DFT results

Formula; Symmetry; Case; Theory; Remark; Result; experiment
Tl2HgSe4; Cmc21; -; r²SCAN+rVV10; -; "calculated density 7.46 g/cm³; E_coh 2.56 eV/atom"; -
RbInO2; R-3m; -; DFT (r2SCAN); -; "shear modulus G 51 GPa; Young modulus 131 GPa"; -
MnTcO3; R-3; double counting: following, kelvin: 600; PBEsol+DMFT at 600 K, paramagnetic; -; "paramagnetic DMFT band gap 1.8 eV; max. long-lived local moment m_z (DMFT, PM phase) 4.8 μB; largest single-axis instantaneous local moment from dynamical mean-field theory 4.82 μB"; -
V2FeBeP2; Pccm; -; r²SCAN+rVV10; -; "largest atomic magnetic moment 0.79 μB; J_s 0.00 T; unsigned degree of spin polarisation at E_F 0.0 %; energy by which FM order is favored over the best competing order 0.0 meV per magnetic atom"; -
Rb2CuMnCl6; C2; -; r²SCAN+U+rVV10; -; atomic volume 25 Å³/atom; -
TaNi2; I4/mmm; -; DFT (r2SCAN); -; "shear modulus G 86 GPa; Young modulus 231 GPa"; -
NaHf4S8; F-43m; -; DFT (PBE); -; formation enthalpy -1.5 eV/atom; -
Hf4Os7Sb6; Im-3m; -; DFT (PBE); -; "calculated density 14.64 g/cm³; signed distance to the hull of all other phases (positive above) 260 meV/atom; E_coh 5.97 eV/atom; DOS(E_F) 0.52 per eV per atom"; -
ScMnSi; P-62m; no spin; DFT (r2SCAN); -; atomic volume 15 Å³/atom; -
PtAl2I2; P-3m1; -; r²SCAN+rVV10; -; magnetization M 0.0 Bohr magnetons per atom; -
CaSm2BeO5; P212121; -; hybrid DFT (HSE06); 4f moments left out; magnetization M 0.0 Bohr magnetons per atom; -
LiBeSb; F-43m; -; hybrid DFT (HSE06); -; formation enthalpy -0.4 eV/atom; -
WMoSe2S2; P-6m2; -; r²SCAN+rVV10; -; "calculated density 7.19 g/cm³; signed distance to the hull of all other phases (positive above) 13 meV/atom; E_coh 5.15 eV/atom"; -
Rb2CrSnCl6; I4/m; -; r²SCAN+U+rVV10; -; "largest atomic magnetic moment 3.45 μB; J_s 0.00 T; energy by which FM order is favored over the best competing order -3 meV per magnetic atom"; -
chalcopyrite ZnGeAs2; I-42d; -; rev-vdW-DF2; -; "calculated density 5.19 g/cm³; signed distance to the hull of all other phases (positive above) -53 meV/atom"; density 5.32 g/cm³ (chalcopyrite)
CoNbCl6; P312; -; r²SCAN+U; -; atomic volume 26 Å³/atom; -